1. Hf2ZrRh in P4/mmm: PBEsol B_0 135 GPa
2. molybdenum nitride Mo4N3 in I4/mmm, fixed Nb4N3 cell: HISS N(E) within ~0.2 eV of E_F 0.665 states/eV per atom
3. Al3InP2Sb2 in Cm: SCAN+rVV10 cell volume per atom 25.6 Å³/atom
4. YScAl2N4 in R3m: PBEsol calculated minimum vertical band gap 1.172 eV
5. Lu-Ru-Ir-Ga compound LuRuIrGa2 in I-4m2: HSE06 B_0 139 GPa
6. indium aluminum antimonide InAl4Sb5 in Imm2: LDA orientationally averaged effective hole mass (harmonic average) 0.176 m0
7. AgPS in Pnma: WC (remark: doubtful: the gap is so narrow that the bands may be crossed or inverted) calculated band-gap energy 0.02 eV
8. cesium silver hafnium selenide Cs2Ag2HfSe4 in C222: rSCAN orientationally averaged effective hole mass (harmonic average) 0.815 m0